{"formula": "AgAuIn2Se4", "sg": "I-4", "xc": "SCAN+rVV10", "remark": "doubtful: it includes the strain energy of another functional's geometry", "ΔHf [eV atom⁻¹]": -0.37}
{"formula": "Ti3AuN2", "sg": "P63/mmc", "xc": "HSE", "remark": "doubtful: it includes the strain energy of another functional's geometry", "ΔHf [eV atom⁻¹]": -1.38}
{"formula": "Ba3SnO4", "sg": "I4/mmm", "xc": "r²SCAN+rVV10", "ΔHf [eV atom⁻¹]": -2.26}
{"formula": "Zr3ScAu4", "sg": "I4mm", "xc": "rVV10", "ΔHf [eV atom⁻¹]": -0.57}
{"formula": "NaAlP2Se4S2", "sg": "P1", "xc": "r²SCAN+D3(BJ)-ATM", "ΔHf [eV atom⁻¹]": -0.67}
{"formula": "HfPt2", "sg": "I4/mmm", "xc": "r²SCAN", "ΔHf [eV atom⁻¹]": -1.11}
{"formula": "Cd3Hg3S4Se2", "sg": "P3m1", "xc": "LDA", "remark": "doubtful: it includes the strain energy of another functional's geometry", "ΔHf [eV atom⁻¹]": -0.41}
{"formula": "BaSrPd2Ge6", "sg": "Amm2", "xc": "r²SCAN", "ΔHf [eV atom⁻¹]": -0.57}
{"formula": "Mo2CSi", "sg": "Imm2", "xc": "PET-MAD-S 1.6 (machine-learned potential)", "ΔHf [eV atom⁻¹]": 0.05}
{"formula": "ordered Ga0.8Al0.2P", "sg": "I-4m2", "xc": "r²SCAN", "ΔHf [eV atom⁻¹]": -0.57}
{"formula": "Hf3CN", "sg": "R3m", "xc": "r²SCAN", "ΔHf [eV atom⁻¹]": -1.28}
{"formula": "TaMoAs2", "sg": "Imm2", "xc": "optPBE-vdW", "ΔHf [eV atom⁻¹]": -0.31}
{"formula": "Zn3HgS4", "sg": "P-43m", "xc": "r²SCAN", "ΔHf [eV atom⁻¹]": -0.79}
{"formula": "La2ScAg", "sg": "P4mm", "xc": "N12", "ΔHf [eV atom⁻¹]": -0.05}
{"formula": "ordered NaAl0.5Ga0.5S2", "sg": "I-4", "xc": "r²SCAN+D3(BJ)", "ΔHf [eV atom⁻¹]": -1.35}
{"formula": "Cu2HgTiSSe3", "sg": "Cm", "xc": "GGA-PBEsol", "ΔHf [eV atom⁻¹]": -0.49}